Crystal & Symmetry & System & Method & Remark & Result \\
\hline
amorphous InGaZnO4 with 6.9 OH per nm² & - & band of the bend of OH bonded to Ga and In (the 2nd highest in wavenumber of 3 such; one mode per cell), 1.2 nm² cell & rev-vdW-DF2 & such values missed their lab check in r2SCAN+rVV10; one small patch, and a learned potential made the glass & harmonic frequency 919 1/cm \\
H/Si(100)-(2×1) at 1 ML coverage (one H on each dimerized Si) & - & band of the bend of SiH bonded to three Si (4 modes per cell) at the reacting site before the step Si-H* + HfCp(NMe2)3 → Si-Hf(C5H5)(NMe2)2* + HNMe2, 1.2 nm² surface cell & rev-vdW-DF2 & - & intensity-weighted centroid of the harmonic frequencies 592 1/cm \\
ordered Hf$_{0.5}$Zr$_{0.5}$O$_{2}$ & Pc & oxygen monovacancy next to a hydrogen interstitial, polar orthorhombic phase, Hf and Zr in alternate (001) planes, charge -1, at a 4-fold site of O, C1 symmetry, local vibrational mode: the highest of 2 & RPBE at r2SCAN's lattice & - & harmonic vibrational frequency 1608 1/cm \\
uncovered (0001) face of ruthenium & - & band of the symmetric B-Cl stretch of Cl bonded to B and Ru (mixed with the motion of the slab's own bonds; skeletal bend at Ru bonded to B, Cl and 9 Ru; one mode per cell) at the reacting site after the step BCl3 → BCl2* + Cl*, 1.0 nm² surface cell & rev-vdW-DF2 & such values missed their lab check in r2SCAN+rVV10; the product may have lower forms & harmonic frequency 299 1/cm \\
H/Si$_{0.5}$Ge$_{0.5}$(001)-(2×1) (covered except at the reacting site) & - & band of the umbrella of SiH3 bonded to Si (2 modes per cell) at the reacting site after the step Si2H6(g) → SiH3* + SiH3* (at the two atoms of one dimer (bare Si and bare Si)), 2.5 nm² surface cell & r2SCAN+rVV10 & the product may have lower forms & intensity-weighted centroid of the harmonic frequencies 856 1/cm; harmonic band position after H → D exchange 638 1/cm \\
diamond(100)-(2×1), with one H on each dimer atom & - & band of the bend of CH bonded to three C (the lower in wavenumber of 2 such; 8 modes per cell), 1.0 nm² surface cell & r2SCAN+rVV10 & less sure, as it couples to atoms that were held & intensity-weighted centroid of the harmonic frequencies 1155 1/cm; harmonic band position after H → D exchange 960 1/cm \\
gaseous Pb(OH)⁺ & - & singlet, cation of: hydroxolead & ωB97X-D3(BJ) & - & harmonic wave number ν̃ of vibration 1 of 3 in order of increasing energy 284 1/cm; harmonic wave number ν̃ of vibration 2 of 3 in order of increasing energy 686 1/cm; harmonic wave number ν̃ of vibration 3 of 3 in order of increasing energy 3886 1/cm \\
low-cristobalite SiO$_{2}$(101) (single-silanol coverage: 4.9 nm⁻²) & - & band of the symmetric N-C stretch of CH3 bonded to N (mixed with the rock of CH3 bonded to N; 2 modes per cell) at the reacting site before the step O-Hf(C5H5)(NMe2)2* → O-HfH(C5H5)(NMe2)* + MeN=CH2 (earlier: HfCp(NMe2)3 binds at O-H and loses NMe2 as HNMe2), 1.6 nm² surface cell & PBEsol & such values missed their lab check in r2SCAN+rVV10 & intensity-weighted centroid of the harmonic frequencies 938 1/cm \\
(0001) face of beta-Si$_{3}$N$_{4}$ carrying 6.0 NH$_{2}$ sites and 6.0 NH sites per nm² & - & loss peak (mostly the antisymmetric N-H stretch of weakly hydrogen-bonded NH2 bonded to Si) in the infrared difference spectrum (after less before, reacting groups only, field normal to the surface, 20 cm-1 line width) of the step N-H* + SiMe3Cl → N-SiMe2Cl* + CH4, 1.5 nm² surface cell & r2SCAN+rVV10 & such values missed their lab check in r2SCAN+rVV10; the product may have lower forms & harmonic frequency 3604 1/cm \\
4H-silicon carbide & P6$_{3}$mc & carbon self-interstitial next to a nitrogen interstitial, 4H polytype, charge -1, C1 symmetry, local vibrational mode: the 3rd highest of 7 & r2SCAN & - & harmonic vibrational frequency 1085 1/cm; harmonic LVM frequency (defect nitrogen as ¹⁵N instead of ¹⁴N) 1077 1/cm; harmonic frequency with ¹³C substituted for ¹²C at the defect C atom 1082 1/cm; harmonic wavenumber for ¹²C → ¹³C isotopic substitution at a site 1.45 Å from the N atom of the defect 1062 1/cm \\
gaseous SnF2I & - & name: difluoroiodotin & ωB97X-D3(BJ) & - & harmonic wave number ν̃ of vibration 1 of 6 in order of increasing energy 94 1/cm; harmonic wave number ν̃ of vibration 2 of 6 in order of increasing energy 122 1/cm; harmonic wave number ν̃ of vibration 3 of 6 in order of increasing energy 174 1/cm; harmonic wave number ν̃ of vibration 4 of 6 in order of increasing energy 219 1/cm; harmonic wave number ν̃ of vibration 5 of 6 in order of increasing energy 618 1/cm; harmonic wave number ν̃ of vibration 6 of 6 in order of increasing energy 620 1/cm \\
gaseous NbOBr & - & name: bromooxoniobium & ωB97X-D3(BJ) & - & harmonic wave number ν̃ of vibration 1 of 3 in order of increasing energy 134 1/cm; harmonic wave number ν̃ of vibration 2 of 3 in order of increasing energy 294 1/cm; harmonic wave number ν̃ of vibration 3 of 3 in order of increasing energy 1056 1/cm \\
gaseous InHF2 & - & name: difluorohydridoindium & ωB97X-D3(BJ) & - & harmonic wave number ν̃ of vibration 1 of 6 in order of increasing energy 156 1/cm; harmonic wave number ν̃ of vibration 2 of 6 in order of increasing energy 410 1/cm; harmonic wave number ν̃ of vibration 3 of 6 in order of increasing energy 412 1/cm; harmonic wave number ν̃ of vibration 4 of 6 in order of increasing energy 614 1/cm; harmonic wave number ν̃ of vibration 5 of 6 in order of increasing energy 614 1/cm; harmonic wave number ν̃ of vibration 6 of 6 in order of increasing energy 1981 1/cm \\
bixbyite indium oxide & Ia$\bar{3}$ & nitrogen interstitial, charge 0, C1 symmetry, local vibrational mode: the 2nd highest of 3, an asymmetric In-N-In stretch & HSE06 at r2SCAN's lattice & its lab check passed, but had no case like this; may lie within the host's longitudinal optical band & harmonic vibrational frequency 651 1/cm \\
monoclinic hafnium oxide & P2$_{1}$/c & hydrogen interstitial next to an oxygen self-interstitial, charge +1, at a 3-fold site of O, C1 symmetry, local vibrational mode: the 3rd highest of 4, mainly a stretch of O-O & HSE06 at r2SCAN's lattice & its lab check passed, but had no case like this & harmonic vibrational frequency 984 1/cm \\
germanium (Ge) & - & substitutional boron impurity, at the measured lattice, charge -1, Td symmetry, local vibrational mode: the only one, 3-fold degenerate & RPBE & - & harmonic mode frequency ω (64-site supercell, Brillouin zone sampled at one point) 558 1/cm \\